Calculated properties

DFT (PBEsol) predicts that wurtzite AlN (P63mc) (+1.2% uniaxial strain along [0001]) has an average strain perpendicular to the loading direction of -0.237 %.
DFT (PBE) gives La2PbSnO6 (R-3) (-1.2% uniaxial deformation along [11-20]) an average strain perpendicular to the loading direction of 0.410 %.
PBE+D3(BJ) gives MoVS4 (P-6m2) (+2% uniaxial deformation along [1-100]) an average strain perpendicular to the loading direction of -0.351 %.
DFT (PBEsol) gives Li2TaNbO6 (R3) (+1.2% uniaxial deformation along [11-20]) an average strain perpendicular to the loading direction of -0.243 %.
DFT (PBEsol) predicts that Pt3IrAl4 (R3) (-2% uniaxial deformation along [0001]) has an average strain perpendicular to the loading direction of 0.721 %.
DFT (r2SCAN) gives Zr3CN (R-3) (+0.8% uniaxial strain along [0001]) an average strain perpendicular to the loading direction of -0.190 %.
DFT (PBEsol) gives WMoC (I-4m2) (-1.6% uniaxial deformation along [110]) an average strain perpendicular to the loading direction of 0.467 %.
DFT (PBE) gives CoNi2Cu (R3m) (+1.2% uniaxial deformation along [11-20]) an average strain perpendicular to the loading direction of -0.350 %.